According to transition-state theory on r²SCAN+rVV10, the reaction Mo(CO)6 → Mo(CO)5* + CO on aminated m-HfO2(001) slab carrying bridge-bonded NH2 (3.8 nm⁻²) and bridge-bonded OH (3.8 nm⁻²) (1.06 nm² cell, gas at 10 Pa) (remark: this method missed its lab check on sticking probabilities; the slab has a lower form) has an activation energy for reaction out of the adsorbed state from the Arrhenius equation at 250 °C of 1.28 eV, a log10 of the pre-exponential factor for the reaction from the adsorbed state in s⁻¹ at 250 °C of 13.0, a log10 of the surface reaction rate constant relative to the adsorbed state, k in s⁻¹, T = 250 °C of 0.6, a base-10 logarithm of the reverse rate coefficient in s⁻¹ at 250 °C of 7.8 and a log10 of the reaction probability per surface collision at 250 °C of -11.2.